Calculated properties

Crystal	Space group	System	Theory	Remark	⁶⁷Zn isotropic hyperfine interaction A_iso [MHz]	Axial hyperfine parameter b(⁶⁷Zn) (where A∥ = a + 2b) [MHz]
wurtzite zinc oxide	-	substitutional Pd on the Zn site (PdZn), charge +1, spin 3/2, about C3v symmetry, nucleus: Zn with 4 O at 1.96 to 2.01 Å, 3.29 Å from the atom with the most spin, mean of 3 alike	r2SCAN on HSE06 geometries	the isotropic part lacks core polarization	-1.79	-0.32
tetragonal rutile tin dioxide	-	Nb-Zn pair (NbSn–ZnSn), charge 0, spin 1/2, about Cs symmetry, nucleus: Zn with 5 O at 2.00 to 2.27 Å, part of the defect, 2.27 Å from the atom with the most spin	hybrid DFT (HSE06)	the isotropic part lacks core polarization	-5.05	-0.19
InGaZnO4 (IGZO)	P2/m, No. 10	substitutional Rh on the Ga site (RhGa), Ga and Zn ordered in rows, charge -1, spin 1/2, about Cs symmetry, nucleus: Zn with 4 O at 1.95 to 1.99 Å, 3.14 Å from the atom with the most spin, mean of 2 alike	PBEsol on HSE06 geometries	the isotropic part lacks core polarization	-3.30	-1.04
α-Al2O3	R-3c	Zn on Al's site next to Zr on Al's site, charge -1, spin 1/2, about C1 symmetry, nucleus: Zn with 6 O at 1.91 to 2.24 Å, part of the defect, 2.82 Å from the atom with the most spin	PBEsol on HSE06 geometries	the isotropic part lacks core polarization	4.80	0.46